| formula | system | theory | remark | transition-state energy relative to the initial state, excluding zero-point energy [eV] |
|---|---|---|---|---|
| hydrogen diffusion toward the stepped Ru(10-15) surface from below | 1.0 H atoms/nm², from its most stable site 2.15 to 4.3 Å deep to that up to 2.15 Å deep | r2SCAN+rVV10 on rescaled rev-vdW-DF2 geometries | not checked against measurements; not the effective barrier, as the route passes a lower minimum that would trap the atom | 0.57 |
| outward diffusion of O at the ferromagnetic Ni(111) surface | the most weakly bound atom of an adsorbed layer of 4.2 O atoms/nm² (2 per cell), with the others left on the surface, from its most stable site 2.15 to 4.3 Å deep to that up to 2.15 Å deep | RPBE on rescaled rev-vdW-DF2 geometries | not checked against measurements; not the effective barrier, as the route passes a lower minimum that would trap the atom | 0.92 |
| near-surface outward diffusion of atomic O in the Al-terminated Al3Ta(110) slab | the most weakly bound atom of an adsorbed layer of 4.3 O atoms/nm² (3 per cell), with the others left on the surface, from its most stable site 2.15 to 5 Å deep to that up to 2.15 Å deep | RPBE on rescaled rev-vdW-DF2 geometries | not checked against measurements; not the effective barrier, as the route passes a lower minimum that would trap the atom | 0.39 |
| outward diffusion of H at the N-terminated ε-TaN(10-11) surface | the most weakly bound atom of an adsorbed layer of 9.5 H atoms/nm² (8 per cell), with the others left on the surface, from its most stable site up to 2.15 Å deep to that on the surface | r2SCAN+rVV10 on rescaled rev-vdW-DF2 geometries | not checked against measurements; the highest saddle may be that of a move along the surface; the saddle leads to a state with another adatom moved; not the effective barrier, as the route passes a lower minimum that would trap the atom | 1.38 |
| outward diffusion of F at the Si-terminated C54-TiSi2(111) surface | axes a < b < c, 1.5 F atoms/nm², from its most stable site 2.15 to 4.3 Å deep to that up to 2.15 Å deep | rev-vdW-DF2 | not checked against measurements; the clean surface is partly reconstructed; a host atom moved far off its site; a lower route may have been missed; not the effective barrier, as the route passes a lower minimum that would trap the atom | 0.72 |
| near-surface outward diffusion of atomic O in the Sc-terminated ScSi(010) slab | axes c < a < b, the most weakly bound atom of an adsorbed layer of 10.3 O atoms/nm² (6 per cell), with the others left on the surface, from its most stable site up to 2.15 Å deep to that on the surface | RPBE on rescaled rev-vdW-DF2 geometries | not checked against measurements; a whole plane shifted sideways, so it may depend on the slab's size; metastable, as a structure with another adatom moved lies lower; the saddle leads to a state with another adatom moved; not the effective barrier, as the route passes a lower minimum that would trap the atom | 0.13 |
| diffusion of subsurface F toward the Co/Si-terminated CoSi(100) surface | 1.3 F atoms/nm², from its most stable site 2.15 to 4.3 Å deep to that up to 2.15 Å deep | BEEF-vdW on rescaled rev-vdW-DF2 geometries | not checked against measurements; the saddle leads to a state with a displaced host atom; not the effective barrier, as the route passes a lower minimum that would trap the atom | 0.04 |
| near-surface outward diffusion of atomic O in the Si-terminated ZrSi2(021) slab | axes c < a < b, 1.6 O atoms/nm², from its most stable site 2.58 to 5.16 Å deep to that up to 2.58 Å deep | rev-vdW-DF2 | not checked against measurements; not the effective barrier, as the route passes a lower minimum that would trap the atom | 0.68 |
| inward diffusion of O at the stepped Rh(211) surface | 1.4 O atoms/nm², from its most stable site up to 2.15 Å deep to that 2.15 to 4.3 Å deep | rev-vdW-DF2 | not checked against measurements; not the effective barrier, as the route passes a lower minimum that would trap the atom | 2.16 |
| out-diffusion of O at the CsCl-type RuSi(110) surface terminated by both Ru and Si | the most weakly bound atom of an adsorbed layer of 5.5 O atoms/nm² (4 per cell), with the others left on the surface, from its most stable site 2.15 to 4.3 Å deep to that on the surface | r2SCAN+rVV10 on rescaled rev-vdW-DF2 geometries | not checked against measurements; the layer reconstructs the surface, and other reconstructions may be lower; not the effective barrier, as the route passes a lower minimum that would trap the atom | 0.45 |
| outward diffusion of Si at the Cu(100) surface | 1.7 Si atoms/nm², from its most stable site 2.15 to 4.3 Å deep to that on the surface | rev-vdW-DF2 | not checked against measurements; metastable, as a structure with a displaced host atom lies over 1 eV lower; a whole plane shifted sideways, so it may depend on the slab's size; the saddle leads to a state with a displaced host atom; not the effective barrier, as the route passes a lower minimum that would trap the atom | 0.06 |
| inward transport of atomic chlorine at the TaSi2 (10-12) facet terminated by silicon | 1.0 Cl atoms/nm², from its most stable site up to 2.15 Å deep to that 2.15 to 4.3 Å deep | rev-vdW-DF2 | not checked against measurements; a host atom moved far off its site; metastable, as a structure with a displaced host atom lies over 1 eV lower; the saddle leads to a state with a displaced host atom; not the effective barrier, as the route passes a lower minimum that would trap the atom | 1.42 |
| outward diffusion of oxygen at the Si-terminated hexagonal MoSi2(10-11) surface | the most weakly bound atom of an adsorbed layer of 5.6 O atoms/nm² (4 per cell), with the others left on the surface, from its most stable site 2.15 to 4.3 Å deep to that up to 2.15 Å deep | RPBE on rescaled rev-vdW-DF2 geometries | not checked against measurements; not the effective barrier, as the route passes a lower minimum that would trap the atom | 0.29 |
| F out-diffusion at the Ir(111) surface | 1.7 F atoms/nm², from its most stable site 2.15 to 4.3 Å deep to that on the surface | rev-vdW-DF2 | not checked against measurements; the saddle leads to a state with a displaced host atom; not the effective barrier, as the route passes a lower minimum that would trap the atom | 0.49 |